Calculated properties

Within r2SCAN+rVV10, the (0001) surface of Zr2GeTe (space group R3m) is found to have a surface energy per unit area of 1.35 J m-2. triclinic silver gallium germanium sulfide (AgGaGeS4) (space group P1) was studied in Boltzmann equation in r2SCAN, where its fractional contribution of intermode tunnelling to κph at T = 300 K from the phonon Boltzmann equation in r2SCAN equals 59.40 %, its κL anisotropy (max/min) at 300 K from the r²SCAN phonon BTE equals 1.61, its lowest directional κL at 300 K (r2SCAN, phonon BTE) equals 0.28 W/(m K), its r2SCAN Boltzmann-equation mean phonon linewidth relative to frequency at 300 K equals 6.42 % and its orientation-averaged phonon thermal conductivity at 300 K from r²SCAN Boltzmann transport calculations equals 0.38 W/(m K). Experimentally, AgGaGeS4 (Fdd2) has a thermal conductivity of 0.399 W/(m K) (single crystal, 298 K).